LDA run on Li2CdSiSe2Te2 (Fmm2) (remark: doubtful) finished: average ε∞ = 6.952, zero-frequency electronic refractive index (directional average) = 2.637
r2SCAN run on delafossite YCuO2 (R-3m) finished: average ε∞ = 4.633, zero-frequency electronic refractive index (directional average) = 2.152, ne − no = -0.157